Zn2CdMgO4 [P3m1, trigonal], (0001) in-plane biaxial strain of -1.5% | PBE+D4 | theoretical lowest direct bandgap: 0.401 eV
GeSiO4 [Cmmm, orthorhombic], +1.6% (001) biaxial strain, out-of-plane dimension fixed | GW (G0W0 from PBE) | theoretical lowest direct bandgap: 4.622 eV
tetragonal TiPbO3 | PBE0 | theoretical lowest direct bandgap: 4.274 eV
M'-LuTaO4 [P2/c], +1% uniaxial strain along [010] | LAK | theoretical lowest direct bandgap: 5.134 eV
AuNaO2 [C2/m, monoclinic] | WC | theoretical lowest direct bandgap: 1.564 eV
Al2PSb [R3m, rhombohedral], (0001) in-plane biaxial strain of +0.8% | GGA-PBE | theoretical lowest direct bandgap: 0.389 eV
wurtzite AlSb | GLLB-SC | theoretical lowest direct bandgap: 1.913 eV; vs observed: AlSb (F-43m): smallest direct gap 2.22 eV (300 K, optical)
GaAlN2 [P3m1], -1% biaxial strain in the (11-20) plane | GW (G0W0 from PBE) | theoretical lowest direct bandgap: 4.391 eV
TiSiO4 [Cmmm, orthorhombic], uniaxial strain ∥ [100]: -1.5% | r2SCAN0 | theoretical lowest direct bandgap: 3.758 eV
SnGeSi4 [P3m1, trigonal] | HSE03 | theoretical lowest direct bandgap: 0.751 eV
Au3KS2 [C2/m, monoclinic], uniaxial strain ∥ [001]: +2.25% | PBE0@PBE | theoretical lowest direct bandgap: 2.825 eV
Zn5Mg3O8 [Pm, monoclinic] | LDA | theoretical lowest direct bandgap: 1.464 eV